Task: estimate the HSE result for AgSi2P3 (Cmc21).
Answer: theoretical band gap 1.73 eV

Q: What does HSE give for GdIn11Ge6Te35Se (P1)?
A: The theoretical band gap is 1.18 eV.

Task: estimate the r²SCAN result for Pb2Sc4HfO12 (P1, triclinic).
Answer: theoretical band gap 2.31 eV

Q: What does r2SCAN+rVV10 give for MgGaS2Cl (R3m, rhombohedral)?
A: The theoretical band gap is 2.30 eV.

Task: estimate the DD-r2SCANH with spin-orbit coupling result for Sb2O3 (Fd-3m).
Answer: theoretical band gap 4.77 eV
When it is measured, the band gap is 4.2 eV (senarmontite).

Q: What does r2SCAN+U+rVV10 give for CaNi4O8 (R-3m)?
A: The theoretical band gap is 0.59 eV.

Q: What does r2SCAN+rVV10 give for AgMg3GaTe5 (C2221, orthorhombic)?
A: The theoretical band gap is 1.79 eV.

Q: What does r2SCAN+U give for Ti4NbSbO13 (P2/m)?
A: The theoretical band gap is 2.86 eV.

Task: estimate the r²SCAN result for Y3Pd7Si9 (C2).
Answer: theoretical band gap 0.00 eV

Task: estimate the HSE result for LaY2Al5O12 (I41/acd).
Answer: theoretical band gap 5.90 eV

Q: What does HSE06+D3 give for C12As4N12BrF31 (P1, triclinic)?
A: The theoretical band gap is 4.93 eV.

Task: estimate the r²SCAN result for LiCa2CeSeS3 (Amm2, orthorhombic).
Answer: theoretical band gap 0.70 eV